DFT results

At the PBE level, Rb3Cl2Br (P-3m1, No. 164) shows a single-crystal elastic constant C13 of 12.91 GPa, a single-crystal elastic constant C33 of 18.34 GPa, a single-crystal elastic constant C44 of 12.33 GPa, a Voigt-Reuss-Hill Poisson ratio ν_VRH of 0.295, a longitudinal sound velocity vl (polycrystalline) of 2.747 km s⁻¹ and a transverse acoustic velocity vT in polycrystalline form of 1.480 km s⁻¹. At the PBE level, IrCoSi2 (iridium cobalt silicide) (P4/mmm, No. 123) shows a single-crystal elastic constant C13 of 209.3 GPa, a single-crystal elastic constant C33 of 293.5 GPa, a single-crystal elastic constant C44 of 80.97 GPa and a Voigt-Reuss-Hill Poisson ratio ν_VRH of 0.402. At the PBEsol level, YScGaN3 (P3m1) shows a single-crystal elastic constant C13 of 100.3 GPa, a single-crystal elastic constant C33 of 378.1 GPa, a single-crystal elastic constant C44 of 79.17 GPa, a Voigt-Reuss-Hill Poisson ratio ν_VRH of 0.319, a longitudinal sound velocity vl (polycrystalline) of 7.180 km s⁻¹ and a transverse acoustic velocity vT in polycrystalline form of 3.704 km s⁻¹. According to PBEsol, Cd2TeS (P4/mmm, No. 123) has a single-crystal elastic constant C13 of 35.90 GPa, a single-crystal elastic constant C33 of 134.2 GPa, a single-crystal elastic constant C44 of 24.00 GPa, a Voigt-Reuss-Hill Poisson ratio ν_VRH of 0.299, a longitudinal sound velocity vl (polycrystalline) of 4.074 km s⁻¹ and a transverse acoustic velocity vT in polycrystalline form of 2.180 km s⁻¹.